| crystal | symmetry | theory | mixing enthalpy with respect to P3m1 YInSe₃ and P3m1 YInS₃ [meV atom⁻¹] |
|---|---|---|---|
| YInSeS2 | Cm | r²SCAN+D3(BJ) | 30.64 |